wurtzite GaN (space group P63mc), Ca on Ga's site next to a vacancy of N, charge +1, spin 1/2, about Cs symmetry, nucleus: Ga with 3 N at 1.88 to 1.89 Å, 3.61 Å from the atom with the most spin; PBEsol on HSE06 geometries (remark: rough, as it's sensitive to the k-mesh; the isotropic part lacks core polarization); isotropic hf interaction constant a of ⁶⁹Ga: 12.7 MHz; dipolar hyperfine coupling T(⁶⁹Ga) (A∥ = A_iso + 2T): 21.3 MHz